DFT results

[r2SCAN molecular dynamics] bare Pt(111) slab, one impact of a neutral 6.8 eV Xe atom, incident at 30° from the normal, on a line that passes 0.39 Å from Pt at the top and 0.99 Å from Pt 2.3 Å below the top, slab at 0 K, depths below the host's highest atom, negative above it (remark: one trajectory, not a mean): instantaneous slab kinetic energy (t = 130.6 fs) = 2.82 eV, instantaneous slab kinetic energy (t = 172.6 fs) = 2.40 eV, instantaneous slab kinetic energy (t = 208.6 fs) = 1.78 eV, instantaneous slab kinetic energy (t = 244.6 fs) = 1.74 eV, instantaneous slab kinetic energy (t = 280.6 fs) = 1.93 eV, instantaneous slab kinetic energy (t = 322.6 fs) = 2.17 eV